Q: What does r²SCAN+D4 give for MoO3·H2O in Cc, #9?
A: The atomic volume is 10 Å³ per atom.

Q: What does a learned potential, on a structure that the potential relaxed and DFT didn't give for LaPdOTe in P4/nmm?
A: The V_MLIP (MLIP-relaxed geometry, not DFT-relaxed) is 20.16 Å³ per atom, the MLFF formation energy E_form of the MLFF-optimised structure without DFT re-optimisation is -2.105 eV per atom and the machine-learned force field energy above the hull of competing phases (MLFF-optimised geometry, not optimised by DFT) is 114 meV per atom.

Task: estimate the HSE06 result for AgTaS3 in Cmcm, #63.
Answer: theoretical minimum vertical gap between the valence and conduction bands 0.81 eV

Task: estimate the r2SCAN result for NiSi4 in R-3m, #166 (without spin polarization).
Answer: ρ_calc 3.68 g cm⁻³, cohesive energy 4.77 eV per atom and DOS at the Fermi level 0.302 per eV per atom

Task: estimate the GW (G0W0@HSE06) result for BaB2C2 in I4/mcm, #140 (start: HSE06).
Answer: theoretical band gap 0.7 eV

Q: What does r²SCAN+rVV10 give for Ca2InN in Cmcm?
A: The degree of current spin polarization (negative when minority-spin dominated) is 0.0 %, the root mean square Fermi velocity is 4.68 10⁵ m/s, the ħω_p (minimum over directions) is 0.56 eV, the bulk resistivity times mean free path, ρ0λ is 32.8 10⁻¹⁶ Ω m², the resistivity times electron mean free path along the axis where the product is smallest is 16.9 10⁻¹⁶ Ω m² and the worst-axis ρλ product is 461.0 10⁻¹⁶ Ω m².

Q: What does r2SCAN give for SrAu4In2 in I4/mmm?
A: The formation enthalpy is -0.5 eV per atom.

Task: estimate the vdW-DF-cx result for Tl2SbF5 in I4mm, #107.
Answer: formation enthalpy -2.0 eV per atom